Compound; System; Functional; Separation between the arsenic atom and each of its 3 nearest indium atoms [Å]; As–In bond-stretching force constant (3 nearest In neighbours) [eV/Å²]; 4th shortest As–In interatomic distance [Å]; k_stretch(As–In) for the 4th nearest In [eV/Å²]
InN; N-site As, neutral; HSE06; 2.46; 10.0; 2.49; 8.8